LDA on r²SCAN geometries run on CSi (space group P63mc, #186), (0001) I2 intrinsic stacking fault finished: fault energy = -35.4 mJ/m²
LDA on r²SCAN geometries run on ZnTe (space group F-43m), antiphase boundary on (110), after sliding sideways from the ideal structure, with 10×10²⁰ free holes per cm³ (remark: not checked against measurements) finished: fault energy = 939 mJ/m²
r2SCAN run on ZnS (space group F-43m), coherent twin boundary on (111), a rotation twin, with 2×10²⁰ free electrons per cm³ (remark: not checked against measurements) finished: fault energy = 6.8 mJ/m²
HSE06 on r²SCAN geometries run on Si (space group Fd-3m, #227), (111) ISF, using a short periodic cell (remark: the same calculation in r2SCAN missed its lab check on alloys) finished: fault energy = 52.5 mJ/m²